{"compound": "Ba5Ga5Al", "space_group": "P-6m2", "method": "PET-OMAD-S (machine-learned potential)", "incompressibility [GPa]": 27}
{"compound": "TlIrS2", "space_group": "P63/mmc", "system": "on the lattice of CsIrS2", "method": "DFT-r2SCAN", "incompressibility [GPa]": 48}
{"compound": "CsSbH", "space_group": "C2/m", "method": "SCAN", "hole conductivity effective mass (directional harmonic mean) [m_e]": 0.475}
{"compound": "GeCl3", "space_group": "R-3", "method": "r2SCAN+D3(BJ)", "median optical excitation energy [eV]": 9.176}